BEEF-vdW predicts that a Ge substitutional in gamma-Fe (1 in 27) has a DOS near EF (about ±0.4 eV) of 1.140 states/eV per atom, a spin polarisation in the vicinity of the Fermi level of -57.61 % and a largest atomic spin magnetic moment of 2.612 μ_B.
HSE06 hybrid DFT predicts that a thin (0001)-oriented layer of Pt2Au (about 14 Å thick ({111} on the underlying cubic axes), with Pd for the outermost Pt) has a DOS near EF (about ±0.2 eV) of 0.757 states/eV per atom.
SevenNet-0 (machine-learned potential) predicts that the (110) surface of tetragonal Pt2Ni3Al5 (P4/mmm, #123) (6.3 Å film) has a surface energy per unit area of 1.15 J/m2.
MACE-MPA-0 (machine-learned potential) predicts that a neutral Cu vacancy (next to 4 Al, 4 Cu and 4 Nb) in TaNbCu3Al3 (P4mm) (32-atom cell, from the pure elements) has a formation enthalpy of 1.33 eV.
r2SCAN meta-GGA gives a Sn dopant on a Ge site (4-fold site) in monoclinic Ca2PtGe2 (C2/m, #12) (1 in 12) a substitution energy of 0.09 eV.
HSE06 hybrid DFT predicts that the (101) surface of tetragonal La2Y4Sn3O2 (I4/mmm, #139) (4.6 Å film) has a DOS near EF (about ±0.2 eV) of 0.688 states/eV per atom.
HSE06 hybrid DFT predicts that the (110) surface of tetragonal RhCu4Zn5 (P4/mmm, #123) (8.3 Å film) (remark: doubtful: it includes the strain energy of another functional's geometry) has a surface energy per unit area of 1.28 J/m2.
r2SCAN meta-GGA predicts that the (100) surface of tetragonal SrMnGe (P4/nmm, #129) (4.0 Å film) has a DOS near EF (about ±0.2 eV) of 0.929 states/eV per atom, a spin polarisation in the vicinity of the Fermi level of 4.86 % and a largest atomic spin magnetic moment of 3.452 μ_B.
MACE-MPA-0 (machine-learned potential) predicts that the (111) surface of cubic Y2Ni6B (Fm-3m, #225) (8.9 Å film) has a surface energy per unit area of 1.34 J/m2.
DFT-LDA gives the (010) surface of MgHg4SeTe4 (Imm2) (6.8 Å film) an ionization potential of 5.09 eV.
r2SCAN meta-GGA gives the (100) surface of tetragonal YTi2Ga2 (I4/mmm, #139) (4.0 Å film) a mean NN distance of 2.641 Å, a slab thickness d between the centres of the outermost atoms of 2.189 Å and a separation of the closest pair of atoms of 2.545 Å.
HISS predicts that a sheet of SnPtS2Se2 (Cm) (2 layers) (remark: doubtful) has an electron affinity of 4.34 eV.
HSE06 hybrid DFT gives a neutral vacant Ta site (next to 3 S and 3 Se) in trigonal Ta2Mo2S3Se5 (P3m1, #156) (36-atom cell, from the pure elements) (remark: doubtful: it includes the strain energy of another functional's geometry) a formation enthalpy of 4.61 eV.
HSE06 hybrid DFT gives the (10-10) surface of hexagonal CaCuSn (P-62m, #189) (19.1 Å film) a work function Φ of 3.05 eV.
r2SCAN+D3(BJ) predicts that monoclinic In3Ga2As5 (C2, #5) has an average volume per atom of 25.7 Å³ per atom.
DFT (PBEsol) predicts that a Co dopant on a vanadium site (site 1 of 2) in cubic V2O3 (Ia-3, #206) (1 in 16) has a DOS near EF (about ±0.4 eV) of 0.719 states/eV per atom, a spin polarisation in the vicinity of the Fermi level of 88.62 %, a net spin magnetization integrated over the cell of 29.95 μ_B and a largest atomic spin magnetic moment of 1.659 μ_B.
mBEEF gives the (110) surface of cubic HfNbMn2 (Fm-3m, #225) (8.7 Å film) a magnetization M of 0.58 Bohr magnetons per atom.
HSE06 hybrid DFT gives a neutral vacant O site (next to 3 Bi) in monoclinic AgBi2O3F (P2_1/m, #11) (28-atom cell, from the pure elements) (remark: doubtful: it includes the strain energy of another functional's geometry) a formation enthalpy of 3.28 eV.
Hartree-Fock gives monoclinic Rb2CuCl2Br2 (P2_1/c, #14) (remark: doubtful) a largest atomic spin magnetic moment of 0.936 μ_B.
r2SCAN meta-GGA predicts that neutral antisite Mg on the Li sublattice in tetragonal FrLiMgTe2 (I-4m2, #119) (25-atom cell) has a theoretical maximum gap around the Fermi energy of 2.953 eV and a theoretical gap between the highest occupied and lowest unoccupied levels of 0.000 eV.
r2SCAN meta-GGA predicts that the (101) surface of tetragonal MgY3Ir2 (P4/mmm, #123) (9.9 Å film) has a surface energy per unit area of 1.53 J/m2.
HSE06 hybrid DFT predicts that a Li dopant on a Na site in juangodoyite Na2CuC2O6 (P2_1/c, #14) (1 in 8) (remark: doubtful) has a theoretical maximum gap around the Fermi energy of 3.727 eV.
DFT (PBEsol) gives cubic CrFe4Rh (F-43m, #216) (remark: doubtful) a magnetization M of 0.91 Bohr magnetons per atom.
v2-sregTM predicts that an Au dopant on a Pt site in hexagonal Pt2Ni3Cu5 (P-6m2, #187) (25% Au) has a DOS near EF (about ±0.4 eV) of 0.933 states/eV per atom and a largest atomic spin magnetic moment of 0.242 μ_B.